crystal	space group	case	experimental value	theory	remark	result
Co3CuN	Pm-3m	-	-	PBE	-	enthalpy of formation 0.1 eV per atom
Sr2GaOsO6	P4/mmm	-	-	r2SCAN	-	D$_{calc}$ 7.34 g/cm^3; energy above the convex hull of competing phases 15 meV per atom; E$_{coh}$ 5.44 eV per atom
Ge(NH$_3$)Br$_2$	P2$_1$/m	-	-	r2SCAN+D4	-	cell volume per atom 18 Å3/atom
NdAuSn	P6$_3$mc	-	-	PBE	-	cell volume per atom 25 Å3/atom
LiTlO$_2$	R-3m	-	-	r2SCAN+rVV10	-	magnetic moment 0.0 μB/atom
HgAuSF	C2/c	-	-	r2SCAN+D4	-	enthalpy of formation -0.7 eV per atom
LiSrScAs2	I-4m2	-	-	r2SCAN	-	cell volume per atom 24 Å3/atom
HgPo	Fm-3m	-	-	r2SCAN+rVV10	-	B$_0$ 54 GPa
NaBiO$_2$	Cc	-	-	HSE06	-	calculated VBM–CBM gap 2.2 eV
EuGaF5	P21	-	-	r2SCAN+rVV10	-	enthalpy of formation -3.5 eV per atom
LaOBr	P4/nmm	-	-	r2SCAN+rVV10	-	enthalpy of formation -3.3 eV per atom
W$_2$OsB$_2$	Cmmm	NSP calculation	-	r2SCAN	-	enthalpy of formation -0.2 eV per atom
IrTeI	C2/m	-	-	HSE06	-	calculated min. direct gap 1.48 eV
KThCl$_3$F$_2$	Pnma	-	-	r2SCAN+rVV10	-	magnetic moment 0.0 μB/atom
Y2Te3	R-3m	-	-	PBE	-	enthalpy of formation -1.4 eV per atom
greenockite (CdS)	-	-	band gap = 2.4 eV (bulk), density = 4.8 g/cm³ (Ag-activated scintillator)	r2SCANh	-	calculated min. direct gap 2.22 eV; D$_{calc}$ 4.74 g/cm^3; energy above the convex hull of competing phases -434 meV per atom
U2O3	P-4m2	-	-	r2SCAN	-	cell volume per atom 15 Å3/atom
Ca$_3$Mn$_2$Fe$_3$O$_{12}$	P1	-	-	r2SCAN	the magnetic order is undecided	magnetic moment 0.1 μB/atom
RbAg2NbS4	Ama2	-	-	r2SCAN+rVV10	-	D$_{calc}$ 4.01 g/cm^3; energy above the convex hull of competing phases 14 meV per atom; E$_{coh}$ 4.14 eV per atom
LaPt$_2$Si$_2$	P4/nmm	-	-	PBEsol	-	magnetic moment 0.0 μB/atom
monoclinic Mg2ScRuO6	Pc	-	-	r2SCAN	-	cell volume per atom 11 Å3/atom
Lu3Pt4Al7	Immm	-	-	r2SCAN	-	cell volume per atom 18 Å3/atom
BiBr$_3$	P2$_1$3	-	-	PBE	-	calculated min. direct gap 2.82 eV
KMg$_2$Sb$_2$	P-3m1	NSP calculation	-	r2SCAN	-	D$_{calc}$ 3.34 g/cm^3; E$_{coh}$ 2.39 eV per atom; density of states at the Fermi level 0.76 per eV per atom
Fe$_2$RhB	Cmcm	-	-	r2SCAN	-	D$_{calc}$ 8.54 g/cm^3; energy above the convex hull of competing phases 196 meV per atom; E$_{coh}$ 5.32 eV per atom; density of states at the Fermi level 0.49 per eV per atom
K$_2$FeO$_3$	Cmcm	-	-	r2SCAN+U	-	D$_{calc}$ 3.30 g/cm^3; energy above the convex hull of competing phases 22 meV per atom
RbTl$_4$Br$_5$	P4/mmm	-	-	rev-vdW-DF2	-	D$_{calc}$ 6.78 g/cm^3; energy above the convex hull of competing phases 4 meV per atom
Sr2CrSbO6	C2/m	-	-	r2SCAN+U	-	D$_{calc}$ 6.03 g/cm^3; energy above the convex hull of competing phases -35 meV per atom
Hf$_2$GeO$_6$	C2/c	-	-	GW (G0W0 from r2SCAN)	-	calculated VBM–CBM gap 6.1 eV
OsReBr$_6$	P-31m	-	-	r2SCAN	-	enthalpy of formation -0.2 eV per atom
Eu2PBr2	P-3m1	-	-	r2SCAN+rVV10	the magnetic order is undecided	maximum atomic magnetic moment μ$_{max}$ 6.56 μB; μ_0M_s 1.00 T; magnitude of the spin polarization at the Fermi level 100 %; lowest energy among non-FM spin configurations, referenced to FM 0.0 meV per magnetic atom
chalcopyrite MgSiAs$_2$	-	-	-	HSE06	-	enthalpy of formation -0.4 eV per atom